Task: estimate the EAM (force field) result for orthorhombic Ag₉Cu (Pmmm) (remark: doubtful: it relaxed to a cell whose proportions differ from the given one's by over 8%).
Answer: frequency of the lowest Γ-point optical mode (negative values denote imaginary frequencies) 27.99 1/cm